W (Im$\bar{3}$m), vacancy-mediated migration of Cu, W-site substitutional–vacancy pair, vacancy also on the W site; optB86b-vdW on r²SCAN geometries (remark: not checked against measurements); migration barrier (in all three dimensions): 1.77 eV; top of the highest hop in which the guest moves (above the lowest guest-vacancy pair): 0.42 eV; solute-vacancy binding energy (positive if they attract): 0.20 eV
N1 Ta1 (P$\bar{6}$m2), vacancy-mediated migration of Cu, N-site substitutional–vacancy pair, vacancy also on the N site; PBEsol on r²SCAN geometries (remark: not checked against measurements; activation energies built on it missed their lab check); migration barrier (within the (001) plane): 2.99 eV; upper bound on the migration barrier (in all three dimensions): 5.70 eV; top of the highest hop in which the guest moves (above the lowest guest-vacancy pair): 0.71 eV